## triclinic C$_{10}$H$_{18}$N$_4$O$_4$S$_3$ in No. 2
HSE results
computed band gap: 5.0 eV

## orthorhombic SrAg$_4$Ga in No. 65
r²SCAN results
computed band gap: 0.0 eV

## orthorhombic Ti$_6$IrZn in No. 38
r²SCAN results
computed band gap: 0.0 eV

## triclinic AsS$_5$Cl in No. 1
HSE results
computed band gap: 3.0 eV

## monoclinic K$_2$InUBr$_6$ in No. 12
HSE results
computed band gap: 2.8 eV

## orthorhombic EuNpO$_3$ in No. 62
r²SCAN results
computed band gap: 0.2 eV

## trigonal K$_2$ZrAs$_2$S$_6$ in No. 147
HSE results
computed band gap: 2.6 eV

## orthorhombic MgMnF$_4$ in No. 65
HSE results
computed band gap: 5.1 eV

## rhombohedral Li$_2$TaNbO$_6$ in No. 146
HSE results
computed band gap: 5.1 eV

## tetragonal Zr$_{12}$InAl$_3$ in No. 123
r²SCAN results
computed band gap: 0.0 eV

## orthorhombic CaMgCo$_2$F$_8$ in No. 65
GW (G0W0 from r2SCAN) results
computed band gap: 6.6 eV

## monoclinic MnTaO$_4$ in No. 12
HSE results
computed band gap: 2.9 eV

## orthorhombic Rb$_2$LiAlSb$_2$ in No. 72
r2SCAN+rVV10 results
computed band gap: 1.5 eV

## Ba5TeS4 in C2/m
HSE results
computed band gap: 2.5 eV

## MgMnF6 in R-3
GW (G0W0 from r2SCAN) results
computed band gap: 6.5 eV

## tetragonal Sr$_2$NiSbN in No. 123
HSE results
computed band gap: 0.0 eV